When NaGaH4 [Cmcm] is calculated with DFT (r2SCAN), the average H2 desorption energy for complete release is 0.31 eV per molecule and the maximum mass loss as H2 is 4.17 %.
We ran DFT (r2SCAN) on Mg3Rh2H12 [Pn-3] and found that its average H2 desorption energy for complete release is 0.55 eV per molecule and its maximum mass loss as H2 is 4.16 %.
We ran DFT (r2SCAN) on NaFeAlH6 [P312] and found that its average H2 desorption energy for complete release is 0.45 eV per molecule and its maximum mass loss as H2 is 5.41 %.